PBE0-D3(BJ)//ωB97X-D3(BJ) predicts that the reactant complex of the gas-phase reaction Ru(dmbd)(CO)2 + cyclo[NHSiH2NHSiH2] → RuH(cyclo[NSiH2NHSiH2])(dmbd)(CO)2 (singlet; second reactant: a molecular model of a silazane ring of two Si; surface modeled: silicon nitride; dmbd: 2,3-dimethylbutadiene) (remark: not checked against measurements; a structure keeps a stray imaginary mode) has a ΔH_298 with respect to the isolated reactants of -127.4 kJ mol⁻¹. HSE06-D3(BJ)//r2SCAN+rVV10 predicts that the reaction Cu* + Htfac(g) → Cu vacancy holding 1 H + Cu(tfac)(g) (tfac = trifluoroacetylacetonate) at a top Cu atom (originally bonded to 1 O) on clean (111) surface of Cu₂O (1.24 nm² cell) (remark: r2SCAN+rVV10 missed its lab check on which materials etch; its electronic state is in doubt) has a net reaction energy per atom removed of 2.52 eV. RPBE predicts that the Σ31 (651)[-111] symmetric tilt grain boundary in CsCl-type RuAl (remark: not checked against measurements) has a work of separation of 3.02 J/m2. r2SCAN with a full core hole predicts that an O atom (neighbours Ga at 1.84 Å (which has 4 O), Zn at 1.96 Å (4 O), In at 2.16 Å (6 O)) in amorphous In-Ga-Zn oxide (In:Ga:Zn = 3:1:2) (defect-free, quenched sample 1, rearranged to a lower form, 1 eV broadening, energy scale calibrated to ZnO's measured peak) (remark: not checked against measurements; a learned potential made the glass) has a maximum cross-section σ_max of the 1st of 3 O K-edge absorption peaks of 0.74 Mb, a σ_peak (O K-edge, 2nd of 3 peaks) of 1.04 Mb and a peak absorption cross section σ_peak at the oxygen K edge (3rd peak out of 3) of 0.39 Mb. DFT (r2SCAN) predicts that a free-standing 0.23 nm thick (110) film of MoSi2 (space group I4/mmm) (1 atomic layer) (remark: magnetic here, unlike the bulk, perhaps spuriously) has a density of states at the Fermi level of 0.643 states/(eV atom). HISS predicts that near-interfacial V_O in an amorphous Al₂O₃/InGaZnO₄ bilayer, both layers amorphous (0.7 Å into the amorphous InGaZnO4 from interface 2, at a site bonded to 1 Al + 1 Ga + 1 In) (remark: one site in one model; not converged with the cell's size; a lower structure may be missing; the same calculation in HSE06 missed its lab check) has an effective electron correlation energy, U_eff, of the defect in charge state +1 of -2.46 eV. rev-vdW-DF2 predicts that CH₃O* on Al/Rh-terminated RhAl(110) (1.01 nm² cell) (remark: not checked against measurements; the surface itself rearranges; may be far too high, as forms that rebuild the surface were set aside) has an average formation energy ΔE_form per adsorbed species at 11.9 adsorbates/nm², with gaseous CH₄, H₂O and H₂ as references of 0.78 eV. DFT (r2SCAN) predicts that the Σ11 (113)[1-10] symmetric tilt grain boundary in rock-salt MgO (remark: from thin grains and few k-points, so it can be tenths of an eV off; the two grains' band edges are offset, which narrows the gap) has a highest occupied eigenvalue relative to the bulk VBM of -0.05 eV and a lowest unoccupied level with respect to the bulk conduction band bottom of -0.75 eV.